AlAsS3 in C2/m by r²SCAN+rVV10 shifted to the HSE06 gap → calculated energy difference ΔE (absorption onset minus band gap) 0.05 eV, threshold energy for direct absorption of 10 per micrometer 3.19 eV, direct optical absorption coefficient α at λ = 589 nm 1.9 per μm, ideal solar cell efficiency for a 0.5 μm thick absorber with direct absorption only 20.1 %
Fr4HfS4 in I-42m by r²SCAN+rVV10 shifted to the HSE06 gap → threshold energy for direct absorption of 1 per micrometer 3.87 eV, calculated energy difference ΔE (absorption onset minus band gap) 0.28 eV, threshold energy for direct absorption of 10 per micrometer 4.37 eV, direct optical absorption coefficient α at λ = 589 nm 0.00 per μm, ideal solar cell efficiency for a 0.5 μm thick absorber with direct absorption only 0.1 %
Cu6GeMoS8 in P6_3mc by HSE06 → calculated energy gap including spin-orbit interaction 1.76 eV
Cs3HoNb2O8 in P-3m1 by r2SCAN → in-plane electron effective mass m*ab 0.82 m0, conduction-band effective mass along c 2.5 m0
CrY6Ge2S14 in P1 by r²SCAN shifted to the HSE06 gap → refractive index in the long-wavelength limit 2.54, electronic part of the relative permittivity (εel) 6.47, optical constant n at 589 nm 2.78, static electronic birefringence 0.053, optical anisotropy Δn (589 nm) 0.195, threshold energy for direct absorption of 1 per micrometer 1.74 eV
GaCuBa in P2_13 by r2SCAN → real part of the dielectric function at 633 nm -3.1, ε2 at 633 nm 19
Mn3HfB2 in P6/mmm by r2SCAN → real part of the dielectric function at 633 nm 4.2, ε2 at 633 nm 21
Rh2RuSc4 in R-3m by r2SCAN → DOS at EF 0.56 per eV per atom
Mg4RhPtSi2 in P-6m2 by r2SCAN → electron occupation of the 4d subshell per rhodium atom 8.7, band center ε_4d − EF of occupied Rh states -3.12 eV, electron occupation of the 5d subshell per platinum atom 9.2, band center ε_5d − EF of occupied Pt states -4.73 eV, electron occupation of the 3p subshell per silicon atom 3.6, band center ε_3p − EF of occupied Si states -3.74 eV
BiPb2Ba3O9 in P-1 by r2SCAN → Drude plasma frequency 2.85 eV, √⟨v_F²⟩ 8.69 ×10⁵ m/s, resistivity–mean free path product (ρλ) 54.3 ×10⁻¹⁶ Ω m², minimum plasma energy ħω_p 2.64 eV, plasma frequency along the direction where it is highest 3.01 eV, ρ × λ (best axis) 49.3 ×10⁻¹⁶ Ω m²
Sn2TeI2 in R-3m by r²SCAN+rVV10 → magnitude of the I quadrupole coupling constant 24.3 MHz, maximum iodine nuclear quadrupole resonance (NQR) frequency 7.28 MHz
FeCaSbO5 in C2/c by r²SCAN+U shifted to the HSE06 gap → refractive index in the long-wavelength limit 1.90, electronic part of the relative permittivity (εel) 3.60, optical constant n at 589 nm 1.94, static electronic birefringence 0.075, optical anisotropy Δn (589 nm) 0.084, νd 28